formula & case & functional & remark & ¹⁴N isotropic hyperfine coupling constant [MHz] & dipolar hyperfine coupling T of ¹⁴N (A∥ = A_iso + 2T) [MHz] & quadrupolar coupling constant C_Q for nitrogen-14 [MHz] & atomic spin population (Voronoi partitioning) [electrons] \\
\hline
AlN & complex formed by a Li dopant on an Al site and a S dopant on a N site, charge +2, spin 3/2, about C3v symmetry, nucleus: N with 4 Al at 1.87 to 1.90 Å, 2.91 Å from the atom with the most spin, mean of 6 alike & DD-PBE0 on HSE06 geometries & the ground state is unsure & 0.75 & 0.73 & 0.10 & 0.036 \\